Calculated properties

Formula & Space group & Theory & Remark & Result \\
\hline
MoRuNi2 & I-4m2, tetragonal & HSE06 & without LO-TO splitting & highest phonon wavenumber at q = 0 (without LO–TO splitting) 241 cm-1 \\
VPd2Zn & P4/mmm & HSE06 & - & lowest zone-centre optic mode frequency (negative when imaginary) 103.3 cm-1 \\